First-principles data

* low-density a-InGaZnO4 (ρ = 5.24 g/cm³), In atom (bonded to 5 O at 2.08 to 2.22 Å), defect-free, quenched sample 8: r2SCAN with semicore states (remark: such values missed their lab check, which had only other elements; a learned potential made the glass) ¹¹⁵In quadrupole coupling C_Q (eQV_zz/h) 180 MHz